When Ba<sub>2</sub>MgB<sub>6</sub>O<sub>12</sub>(01-15) surface in No. 148 is calculated with DD-RSH-CAM, with the vacuum from r2SCAN, the DD-RSH-CAM ionization potential of the most stable surface is 9.24 eV.
We ran r2SCAN meta-GGA on Bi<sub>3</sub>CuW<sub>3</sub>TeO<sub>16</sub> in No. 1 and found that its B<sub>0</sub> is 69 GPa.
When HfZnGa<sub>5</sub>P<sub>7</sub> in No. 21 is calculated with r2SCAN meta-GGA, the modulus of elasticity in shear is 40 GPa and the Young's modulus E is 105 GPa.
We ran r2SCAN+rVV10 on ordered K<sub>0.25</sub>Na<sub>0.75</sub>GaTe<sub>2</sub> in No. 5 and found that its formation energy is -0.71 eV atom⁻¹.
When tetragonal BaO2 in I4/mmm is calculated with r2SCAN meta-GGA, the static ε<sub>r</sub> is 14.0. In the lab, it shows a static permittivity of 10.7 (C11, at 2 MHz).
We ran HSE06 hybrid DFT on MgBe3Te4 in Pmn21 and found that its formation energy is -0.59 eV atom⁻¹.
We ran r2SCAN meta-GGA on hydrogen in an interstitial position in Sc<sub>12</sub>V<sub>8</sub>C<sub>19</sub> in No. 160 and found that its binding energy of an extra hydrogen atom to the host lattice is 0.58 eV, its volume occupied by a single inserted H atom is -0.2 Å³ and its ΔM<sub>tot</sub> of the cell on adding one H atom is 0.54 μ_B.
When CuAl2-type Mo<sub>2</sub>B(310) surface is calculated with r2SCAN meta-GGA, the E<sub>surf</sub> is 3.34 J m⁻².
We ran r2SCAN meta-GGA on GeSi<sub>8</sub> in No. 141 and found that its magnetization M is 0.00 μB per atom.
When a neutral tin-site vacancy in MgSnI<sub>4</sub> in No. 74 is calculated with r2SCAN meta-GGA, the net magnetic moment of the vacancy supercell relative to the pristine supercell is 0.00 μ_B.
We ran a search for hops corrected in HSE06 (with a learned potential, which alone relaxed some or all structures) on 9R-SiC in No. 160 (ion: Cu, by: interstitial, directions: 1) and found that its HSE06-calculated migration energy E<sub>m</sub> of Cu_i along the easiest route is 1.65 eV.
When ordered In<sub>0.5</sub>Al<sub>0.5</sub>Cl<sub>2</sub> in No. 14 is calculated with HSE06 hybrid DFT, the theoretical band gap is 4.97 eV.
When NaSnN in P3m1 is calculated with r2SCAN+rVV10, the formation energy is -0.23 eV atom⁻¹.
We ran r2SCAN+rVV10 on wurtzite BeTe in P63mc and found that its volume is 22.6 Å^3/atom.
When BaCaZn<sub>2</sub>Ga<sub>2</sub>O<sub>7</sub> in No. 7 is calculated with HSE06 hybrid DFT, the theoretical band gap is 3.58 eV.
We ran r2SCAN meta-GGA on the (110) surface of Sc3ZnC in Pm-3m and found that its electron work function is 2.68 eV.
When Ag<sub>3</sub>Sb in No. 194 is calculated with r2SCAN, harmonic, the frequency of the lowest-lying optic mode at the Brillouin-zone centre (r²SCAN, imaginary taken as negative) is 47 1/cm, the highest Γ-point phonon frequency without LO-TO splitting (r2SCAN) is 141 1/cm, the r2SCAN frequency of the softest cell-doubling mode (imaginary shown as negative) is 29 1/cm, the r2SCAN most negative phonon frequency (0 if no imaginary modes) is 0 1/cm, the maximum phonon frequency (r2SCAN) is 141 1/cm and the first moment of the normalized r2SCAN phonon density of states is 83 1/cm.
We ran r2SCAN+D4 on GeSi4Br2 in P-3m1 and found that its modulus of elasticity in shear is 23 GPa and its Young's modulus E is 57 GPa.
When double perovskite Ca<sub>2</sub>AlTaO<sub>6</sub> is calculated with HSE06 hybrid DFT, the theoretical smallest direct band-gap energy E<sub>g</sub>,dir is 5.97 eV.
When Sc<sub>2</sub>RuTe<sub>2</sub> in No. 122 is calculated with r2SCAN meta-GGA, the density is 6.34 g/cm^3, the signed distance to the hull of all other phases (positive above) is 145 meV per atom, the cohesive energy per atom is 4.77 eV atom⁻¹ and the density of states at the Fermi energy is 0.09 per eV per atom.
When As<sub>6</sub>S<sub>5</sub> in No. 1 (no spin) is calculated with r2SCAN+rVV10, the volume is 25.8 Å^3/atom.
We ran r2SCAN meta-GGA on Y<sub>3</sub>As<sub>2</sub>O(210) surface in No. 129 and found that its electron work function is 3.18 eV.
When hydrogen in an interstitial position in V<sub>2</sub>Ru in No. 139 is calculated with r2SCAN meta-GGA (remark: in a cell of 12 atoms), the binding energy of an extra hydrogen atom to the host lattice is -0.30 eV and the volume occupied by a single inserted H atom is 2.7 Å³.
We ran r2SCAN meta-GGA on Cd2O(CO3) in Pnma and found that its density is 5.52 g/cm^3, its signed distance to the hull of all other phases (positive above) is 70 meV per atom and its cohesive energy per atom is 4.38 eV atom⁻¹.
We ran r2SCAN meta-GGA on bcc Fe in No. 229 and found that its elongation ratio of the Wulff shape is 1, its degree of flatness of the equilibrium particle shape is 1, its ⟨γ⟩_Wulff is 2.53 J m⁻², its energy of formation for a particle 5 nanometres in size is 0.227 eV atom⁻¹ and its Wadell sphericity of the Wulff polyhedron is 0.98. Experimentally, Fe (Im-3m) has a mean surface energy of 1.91 J/m² (δ, at melting point, in argon, zero creep).
We ran r2SCAN meta-GGA on Ca15Ti15Tc2O48 in P1 (remark: the magnetic order is undecided) and found that its magnetization M is 0.03 μB per atom.
When Zr3NiPt2In2Sb in Imm2 is calculated with r2SCAN meta-GGA, the theoretical band gap is 0.00 eV.
We ran r2SCAN+rVV10 on the (101) surface of NaLi3TiTeSe3 in Pnma and found that its E<sub>surf</sub> is 0.39 J m⁻².
We ran r2SCAN+rVV10 on half-Heusler MgNiSb in F-43m and found that its volume is 18.1 Å^3/atom.
We ran r2SCAN meta-GGA on ordered Ga<sub>0.5</sub>Al<sub>1.5</sub>O<sub>3</sub> in No. 7 and found that its volume is 8.6 Å^3/atom.
When Cu8Pt3IrTe7I8 in Cm is calculated with r2SCAN meta-GGA, the magnetization M is 0.00 μB per atom.
When NaNb<sub>3</sub>N<sub>4</sub> in No. 164 is calculated with r2SCAN meta-GGA, the formation energy is -1.06 eV atom⁻¹.